| compound | symmetry | case | theory | remark | result |
|---|---|---|---|---|---|
| HfTiMoNi | F-43m | - | PET-OMat-S (machine-learned potential) | - | incompressibility 160 GPa |
| Mg4RhCu | P4/mmm | - | SevenNet-l3i5 (machine-learned potential) | without LO-TO splitting | maximum zone-center phonon frequency (no LO-TO splitting) 317 cm-1 |
| Sr2IrSnN2 | Pmmm | - | optB88-vdW | doubtful: it includes the strain energy of another functional's geometry | formation energy -0.6 eV/atom |
| ZnHfN2 | P3m1 | at 20 GPa | HSE06 | - | calculated band gap 3.4 eV |
| dhcp Pd | P6_3/mmc | - | MEAM (force field) | - | energy relative to fcc 10.16 meV atom⁻¹ |
| La4O | Pm-3m | - | LDA | - | softest optical mode frequency at q = 0 (negative if unstable) 81.14 cm-1 |
| MgZnSn | F-43m | - | PBEsol | - | incompressibility 55 GPa |
| NaZnAsO4 | I-4 | - | PBEsol | - | elastic constant C33 52.80 GPa; elastic constant C44 20.90 GPa; ν_H 0.349; aggregate compressional wave velocity V_P 4.484 km s⁻¹; transverse wave speed c_T in a polycrystalline solid 2.157 km s⁻¹; Θ_D (elastic) 292.6 K |
| Ba2Br5 | Ibam | - | SOGGA | - | V/N 31 Å^3/atom |
| KNa2MgH5 | Immm | - | PET-OMat-S (machine-learned potential) | - | softest optical mode frequency at q = 0 (negative if unstable) 102.4 cm-1 |
| ordered Ta0.5Nb0.5Mn | P4/mmm | - | r2SCAN+rVV10 | - | average DOS within approximately ±0.2 eV of the Fermi level 0.270 states/eV per atom; average Fermi velocity 5.250 10⁵ m/s |
| RbNaSb2S4 | C2 | - | PBEsol | - | V/N 28 Å^3/atom |